Computed values

Task: estimate the PBEsol result for substitutional selenium in germanium (charge +1, 1 unpaired electron) (remark: from a small supercell, whose images affect the defect strongly).
Answer: radial distance R of the 3 nearest Ge atoms from Se 2.60 angstrom and 4th shortest Se–Ge interatomic distance 2.62 angstrom